First-principles data

With harmonic transition-state theory on r2SCAN+rVV10//rev-vdW-DF2, we obtain for the reaction Co(tmeda)(C2H5)Cl* → Co(tmeda)Cl* + C2H5* on Co(0001) (tmeda: tetramethylethylenediamine) (remark: the same calculation in rev-vdW-DF2 missed its lab check on barriers; the path may rise further; the barrier may be far too high, as the path may not begin at the reactant's lowest pose; only an estimate, as no saddle converged) a log10 of the forward rate constant in s⁻¹ (200 °C) of -1.6, a log10 of the forward rate constant in s⁻¹ (300 °C) of 0.7 and a log10 of the forward rate constant in s⁻¹ (400 °C) of 2.2.
Calculations on HCOOH* dissociation to HCO* + OH* on Rh(211) with 1.7 acac/nm² preadsorbed (1.78 nm² cell, acac: acetylacetonate) with harmonic transition-state theory on rev-vdW-DF2 (remark: this method missed its lab check on clean surfaces' barriers) yield a log10 of the forward rate constant in s⁻¹ (200 °C) of 7.1, a log10 of the forward rate constant in s⁻¹ (300 °C) of 7.9, a log10 of the forward rate constant in s⁻¹ (400 °C) of 8.5 and a log10 of the backward rate constant in s⁻¹ (300 °C, per site at unit coverages) of 2.9.
With harmonic transition-state theory on r2SCAN+rVV10//rev-vdW-DF2, we obtain for the reaction SiH3N(CH3)2* → N(CH3)2* + SiH3* on Si-terminated MnP-type RhSi(011) (axes b < a < c) precovered with 3.8 PF3 per nm² (surface cell area 1.58 nm²) (remark: the same calculation in rev-vdW-DF2 missed its lab check on clean surfaces' barriers; the layer rearranges into a higher form than its reference, and a lower one may exist; an adsorbed state may be short-lived; it may split as it lands; the barrier may be far too high, as the path may not begin at the reactant's lowest pose; only an estimate, as no saddle converged; may be too fast, as any rise to the separated fragments isn't counted) a log10 of the forward rate constant in s⁻¹ (200 °C) of 9.7, a log10 of the forward rate constant in s⁻¹ (300 °C) of 10.2 and a log10 of the forward rate constant in s⁻¹ (400 °C) of 10.6.
Calculations on Al(N(CH3)2)I* → Al(N(CH3)2)* + I* on the Al-terminated D0_23-ZrAl3(110) surface with harmonic transition-state theory on rev-vdW-DF2 (remark: this method missed its lab check on barriers) yield a log10 of the forward rate constant in s⁻¹ (200 °C) of 8.3, a log10 of the forward rate constant in s⁻¹ (300 °C) of 9.1, a log10 of the forward rate constant in s⁻¹ (400 °C) of 9.6 and a log10 of the backward rate constant in s⁻¹ (300 °C, per site at unit coverages) of 11.9.
Calculations on the reaction AlH3(N(CH3)3)* → AlH2(N(CH3)3)* + H* on Al-terminated RuAl(100) precovered with 3.1 (Cp) per nm² (surface cell area 1.61 nm²) with harmonic transition-state theory on r2SCAN+rVV10//rev-vdW-DF2 (remark: the same calculation in rev-vdW-DF2 missed its lab check on clean surfaces' barriers; may be too fast, as any rise to the separated fragments isn't counted) yield a log10 of the forward rate constant in s⁻¹ (200 °C) of 0.2, a log10 of the forward rate constant in s⁻¹ (300 °C) of 2.6, a log10 of the forward rate constant in s⁻¹ (400 °C) of 4.3 and a log10 of the reaction probability per collision from the gas (300 °C, if the layer doesn't block it) of -4.8.
With harmonic transition-state theory on r2SCAN+rVV10//rev-vdW-DF2, we obtain for the AlH(CH3)2* → AlH(CH3)* + CH3* step on a mixed Al/Ir-terminated IrAl(110) slab carrying 2.9 co-adsorbed CH2CHCH2 per nm² (surface cell area 1.02 nm²) (remark: the same calculation in rev-vdW-DF2 missed its lab check on clean surfaces' barriers; the barrier may be far too high, as the path may not begin at the reactant's lowest pose) a log10 of the forward rate constant in s⁻¹ (200 °C) of -1.6, a log10 of the forward rate constant in s⁻¹ (300 °C) of 0.9, a log10 of the forward rate constant in s⁻¹ (400 °C) of 2.7 and a log10 of the reaction probability per collision from the gas (300 °C, if the layer doesn't block it) of 0.0.
Calculations on Ni(CH2CHCH2)2* scission to Ni(CH2CHCH2)(CH2CCH2)* + H* over Ni-terminated δ-phase Ni2Si (100) (lattice axes b < a < c) carrying 2.9 preadsorbed CH2CHCH2 per nm² (surface cell area 1.05 nm²) with harmonic transition-state theory on r2SCAN+rVV10//rev-vdW-DF2 (remark: the same calculation in rev-vdW-DF2 missed its lab check on clean surfaces' barriers; the layer rearranges into a higher form than its reference, and a lower one may exist; may be too fast, as any rise to the separated fragments isn't counted) yield a log10 of the forward rate constant in s⁻¹ (200 °C) of 2.6, a log10 of the forward rate constant in s⁻¹ (300 °C) of 4.3, a log10 of the forward rate constant in s⁻¹ (400 °C) of 5.6 and a log10 of the reaction probability per collision from the gas (300 °C, if the layer doesn't block it) of -5.1.
With harmonic transition-state theory on rev-vdW-DF2, we obtain for the ligand-elimination step PtF* + H* → Pt* + HF* on Pt(111) (remark: this method missed its lab check on barriers; the saddle is only one stage's, and another may be higher; DFT didn't follow the whole path) a log10 of the forward rate constant in s⁻¹ (200 °C, per site at unit coverages) of 6.8, a log10 of the forward rate constant in s⁻¹ (300 °C, per site at unit coverages) of 7.7, a log10 of the forward rate constant in s⁻¹ (400 °C, per site at unit coverages) of 8.4 and a log10 of the backward rate constant in s⁻¹ (300 °C, per site at unit coverages) of 10.4.
With harmonic transition-state theory on RPBE//rev-vdW-DF2, we obtain for the reaction MoI4* + SiH3* → MoI3* + SiH3I* on Si-terminated Mo5Si3(110) (remark: only an estimate, as no saddle converged) a log10 of the forward rate constant in s⁻¹ (200 °C, per site at unit coverages) of -1.5, a log10 of the forward rate constant in s⁻¹ (300 °C, per site at unit coverages) of 0.9, a log10 of the forward rate constant in s⁻¹ (400 °C, per site at unit coverages) of 2.6 and a log10 of the backward rate constant in s⁻¹ (300 °C, per site at unit coverages) of -8.3.
Calculations on the reaction Ru(cymene)* → Ru* + cymene* on Ru(10-15) (cymene: p-cymene) with harmonic transition-state theory on optB88-vdW//rev-vdW-DF2 (remark: the same calculation in rev-vdW-DF2 missed its lab check on barriers; an adsorbate's ring lies on the surface, and has nearly left its metal; DFT didn't follow the whole path; an earlier saddle may be higher) yield a log10 of the forward rate constant in s⁻¹ (200 °C) of 1.3, a log10 of the forward rate constant in s⁻¹ (300 °C) of 3.5 and a log10 of the forward rate constant in s⁻¹ (400 °C) of 5.0.
With harmonic transition-state theory on optB88-vdW//rev-vdW-DF2, we obtain for SiH3Cl* → SiH3* + Cl* on Ni/Si-terminated NiSi(111) with 2.6 preadsorbed PF3 per nm² (surface cell area 1.16 nm²) (remark: the same calculation in rev-vdW-DF2 missed its lab check on clean surfaces' barriers; an adsorbed state may be short-lived) a log10 of the forward rate constant in s⁻¹ (200 °C) of 5.4, a log10 of the forward rate constant in s⁻¹ (300 °C) of 6.5 and a log10 of the forward rate constant in s⁻¹ (400 °C) of 7.3.
Calculations on the reaction Al(Me-amd)(C2H5)* → Al(C2H5)* + Me-amd* on Al/Cu-terminated θ-CuAl2(101) (Me-amd: N,N'-dimethylacetamidinate) with harmonic transition-state theory on rev-vdW-DF2 (remark: this method missed its lab check on barriers; DFT didn't follow the whole path) yield a log10 of the forward rate constant in s⁻¹ (200 °C) of 5.2, a log10 of the forward rate constant in s⁻¹ (300 °C) of 6.5, a log10 of the forward rate constant in s⁻¹ (400 °C) of 7.4 and a log10 of the backward rate constant in s⁻¹ (300 °C, per site at unit coverages) of 9.2.